First-principles data

interstitial hydrogen near the interface between GeO$_2$ and Ge(001), 0.3 Å inside a-GeO$_2$ from interface 2, O coordination number 1 (q = +1) and 1 (q = -1)
functional: r2SCAN
remark: one site in one model; one charge is only metastable; includes a wider rearrangement of the stack; the H stays a proton, with its electrons on the stack's own atoms; the same calculation in HSE06 missed its lab check
+1/-1 CTL with respect to the VBM of Ge: 0.39 eV

interstitial H near the interface of pseudomorphic Ge on Si(001), 7.3 Å into Ge, measured from interface 1, 2 Ge bonds (q = +1), 1 Ge bonds (q = -1)
functional: HSE06
remark: one site in one model; this method missed its lab check
+1/-1 CTL with respect to the VBM of Ge: 0.00 eV
separation of the Ge conduction-band bottom from the +1/-1 charge-state transition level, E$_{CBM}$ − ε: 0.45 eV
+1/-1 CTL with respect to the VBM of Si: 0.96 eV
separation of the Si conduction-band bottom from the +1/-1 charge-state transition level, E$_{CBM}$ − ε: 0.16 eV

O vacancy decorated with 2 H atoms in the interfacial region of Al$_2$O$_3$ on Ge(001), a-Al$_2$O$_3$, 0.4 Å from interface 1 = upper Ge(001) surface in contact with Al$_2$O$_3$
functional: HSE06
remark: one site in one model; one charge is only metastable; the passivant doesn't stay bonded at the defect; includes a wider rearrangement of the stack; this method missed its lab check
+1/0 CTL with respect to the VBM of Ge: -0.10 eV

an O vacancy near the interface of HfO2 on Ge(001), 0.2 Å into the amorphous HfO2 from interface 2, the lower (001) face of Ge against HfO2, at a site bonded to 2 Ge + 1 Hf
functional: HISS
remark: one site in one model; a metastable level in HSE06; includes a wider rearrangement of the stack; the carrier is trapped on other atoms nearby; a lower structure may be missing; the same calculation in HSE06 missed its lab check
+2/+1 CTL with respect to the VBM of Ge: 0.29 eV